Crystal	Symmetry	System	Theory	Average volume per atom [A^3/atom]
triclinic Bi2Ni2O5	P-1	-	r²SCAN+U+rVV10	14
tetragonal SrNi2C2	I4/mmm	-	r2SCAN	13
Cs6MgSn8	Pa-3	-	r2SCAN	52
orthorhombic BaIn2Se4	Cccm	-	r2SCAN	32
hexagonal Mn3N	P-6m2	-	PBEsol	9
orthorhombic Sc2GeS5	Cmmm	-	r²SCAN+rVV10	22
orthorhombic In2GeSe5	C222_1	-	r²SCAN+rVV10	28
HfTiSbSe6	C2/m	-	r²SCAN+rVV10	26
monoclinic Ba2CuSe3	P2_1/c	-	HSE06	30
monoclinic TiSeF8	P2_1/c	NSP calculation	r²SCAN+rVV10	14
hexagonal ScNi2B	P6_222	-	r2SCAN	12
hexagonal Ni3In	P6_3/mmc	-	PBEsol	12